* MgO (space group Fm-3m), S on O's site, charge +3, spin 1/2, about C1 symmetry, nucleus: O with 6 Mg at 2.09 to 2.18 Å, 3.14 Å from the atom with the most spin: HSE06 (remark: this charge is never the stable one) principal ¹⁷O hyperfine value (smallest in size) 1.86 MHz, principal ¹⁷O hyperfine value (middle in size) 2.07 MHz, principal ¹⁷O hyperfine value (largest in size) -7.38 MHz, core-polarization part of the isotropic ¹⁷O hyperfine coupling 2.50 MHz
* cubic yttrium oxide, Sn at the Y position, charge -2, spin 1/2, on the Y site with 6 O at a mean 2.28 Å, about C3 symmetry, nucleus: O with 4 Y at 2.25 to 2.29 Å, 3.83 Å from the atom with the most spin, mean of 3 alike: HSE06 (remark: this charge is never the stable one) principal ¹⁷O hyperfine value (smallest in size) -8.21 MHz, principal ¹⁷O hyperfine value (middle in size) -8.44 MHz, principal ¹⁷O hyperfine value (largest in size) -16.2 MHz, core-polarization part of the isotropic ¹⁷O hyperfine coupling 1.79 MHz
* monoclinic HfO2 (space group P21/c), In on Hf's site next to interstitial H, charge +1, spin 1/2, about C1 symmetry, nucleus: O with 2 Hf at 2.06 to 2.09 Å and 1 In at 2.07 Å, 2.72 Å from the atom with the most spin: HSE06 principal ¹⁷O hyperfine value (smallest in size) -1.12 MHz, principal ¹⁷O hyperfine value (middle in size) -1.16 MHz, principal ¹⁷O hyperfine value (largest in size) -17.9 MHz, core-polarization part of the isotropic ¹⁷O hyperfine coupling 4.57 MHz
* HfSiO4 (space group I41/amd), P on Si's site next to P on Si's site, charge -1, spin 1/2, about C1 symmetry, nucleus: O with 1 P at 1.58 Å and 2 Hf at 2.17 to 2.35 Å, 3.15 Å from the atom with the most spin: HSE06 (remark: this charge is never the stable one) principal ¹⁷O hyperfine value (smallest in size) -14.5 MHz, principal ¹⁷O hyperfine value (middle in size) -14.7 MHz, principal ¹⁷O hyperfine value (largest in size) -23.7 MHz, core-polarization part of the isotropic ¹⁷O hyperfine coupling 1.97 MHz